Task: estimate the r2SCAN+rVV10 result for BiTl2KI6 [R3].
Answer: ΔE_f -0.79 eV atom⁻¹

Q: What does r2SCAN meta-GGA give for PdIrMo2 [Pmm2]?
A: The ΔE_f is -0.16 eV atom⁻¹.